Simulation summary

With rigid-ion Morse (force field), we obtain for Sr2ZrTiO6 (Fm-3m) a total energy with respect to the P4/mmm structure of -9.69 meV per atom. Calculations on Ba2ZrTiO6 (P4mm) with MACE-MPA-0 (machine-learned potential) yield a total energy with respect to the P4/mmm structure of 0.00 meV per atom.